Computed values

powellite (calcium molybdate), -1.5% uniaxial strain along [110] | DFT-PBEsol | frequency of the lowest Γ-point optical mode (negative values denote imaginary frequencies) 102.3 cm⁻¹
CsRbSrS2O8 (R3m), on the lattice of CsRbSrSe2O8 | DFT-r2SCAN | frequency of the lowest Γ-point optical mode (negative values denote imaginary frequencies) -51.97 cm⁻¹ | one-third of the trace of the high-frequency dielectric tensor 2.427 | directionally averaged long-wavelength refractive index 1.558 | optical anisotropy Δn (ne − no) -0.017
Li3Ti3Ir3SnSi2 (Imm2), +0.75% biaxial strain in the (100) plane | DFT-HSE06 | frequency of the lowest Γ-point optical mode (negative values denote imaginary frequencies) 103.3 cm⁻¹
Ca2SnSe2S (Imm2) | DFT (LDA) | frequency of the lowest Γ-point optical mode (negative values denote imaginary frequencies) 60.75 cm⁻¹
NiPtAl2 (P4/mmm), on the lattice of RuPtAl2 | DFT-r2SCAN | frequency of the lowest Γ-point optical mode (negative values denote imaginary frequencies) 106.3 cm⁻¹
ScBiS2 (C2/c) | DFT-PBEsol | frequency of the lowest Γ-point optical mode (negative values denote imaginary frequencies) 35.36 cm⁻¹
Ti2Rh (I4/mmm), -3% uniaxial strain along [001] | DFT-HSE06 | frequency of the lowest Γ-point optical mode (negative values denote imaginary frequencies) 182.4 cm⁻¹
Ca3N2 (calcium nitride) (P-3m1), +2.4% biaxial strain in the (10-10) plane | AM05 | frequency of the lowest Γ-point optical mode (negative values denote imaginary frequencies) 105.8 cm⁻¹
Ca3CoO6 (C2/m) | SevenNet-0 (machine-learned potential) | frequency of the lowest Γ-point optical mode (negative values denote imaginary frequencies) -35.26 cm⁻¹
Mg2RuGa3 (R-3m), -3% biaxial strain in the (0001) plane, other dimensions held | DFT-r2SCAN | frequency of the lowest Γ-point optical mode (negative values denote imaginary frequencies) 57.87 cm⁻¹
ordered AlP0.4As0.6 (I-4m2) | GFN1-xTB (tight binding) | frequency of the lowest Γ-point optical mode (negative values denote imaginary frequencies) 53.72 cm⁻¹
Cd2Si2P3Sb (C2) | DFT-r2SCAN | frequency of the lowest Γ-point optical mode (negative values denote imaginary frequencies) 58.83 cm⁻¹
CsB2NbO6 (R-3m) | r²SCAN+D3(BJ)-ATM | frequency of the lowest Γ-point optical mode (negative values denote imaginary frequencies) 75.44 cm⁻¹ | one-third of the trace of the high-frequency dielectric tensor 3.443 | directionally averaged long-wavelength refractive index 1.855 | optical anisotropy Δn (ne − no) -0.278
ScInSe2 (P6_3/mmc) | MACE-MPA-0 (machine-learned potential) | frequency of the lowest Γ-point optical mode (negative values denote imaginary frequencies) 31.88 cm⁻¹
Sc2HfTe4 (Cmmm) | DFT-HSE06 | frequency of the lowest Γ-point optical mode (negative values denote imaginary frequencies) 27.25 cm⁻¹
δ-AuSn (P63/mmc), +1% uniaxial strain along [11-20], other dimensions held | PET-OMat-S (machine-learned potential) | frequency of the lowest Γ-point optical mode (negative values denote imaginary frequencies) 41.34 cm⁻¹
Rb2AuBr (Fm-3m) | DFT-r2SCAN | frequency of the lowest Γ-point optical mode (negative values denote imaginary frequencies) 55.13 cm⁻¹
half-Heusler TiIrAs (F-43m) | PET-OMAD-S+D3(BJ) (machine-learned potential) | frequency of the lowest Γ-point optical mode (negative values denote imaginary frequencies) 201.3 cm⁻¹
GaGeP (P3m1), +3% shear strain between [0001] and [11-20] | DFT-HSE06 | frequency of the lowest Γ-point optical mode (negative values denote imaginary frequencies) 66.30 cm⁻¹
Ag4CuIn (P3m1) | DFT-PBEsol | frequency of the lowest Γ-point optical mode (negative values denote imaginary frequencies) 41.54 cm⁻¹
B-niobium pentoxide | MACE-MPA-0 (machine-learned potential) | frequency of the lowest Γ-point optical mode (negative values denote imaginary frequencies) 73.50 cm⁻¹
tetradymite-type Bi2Te2Se, +3% uniaxial strain along [1-100] | GFN1-xTB (tight binding) | frequency of the lowest Γ-point optical mode (negative values denote imaginary frequencies) 33.98 cm⁻¹
C11b Cr2Al (I4/mmm), +1% uniaxial strain along [100] | PET-OMat-S (machine-learned potential) | frequency of the lowest Γ-point optical mode (negative values denote imaginary frequencies) 221.7 cm⁻¹
MgZn5SSe5 (Pm) | DFT-PBEsol | frequency of the lowest Γ-point optical mode (negative values denote imaginary frequencies) 46.59 cm⁻¹ | one-third of the trace of the high-frequency dielectric tensor 6.729 | directionally averaged long-wavelength refractive index 2.594